* nickel disilicide (NiSi2) in Fm-3m: r2SCAN meta-GGA average DOS within approximately ±0.2 eV of the Fermi level 0.279 states/eV per atom, mean Fermi speed 6.929 10⁵ m/s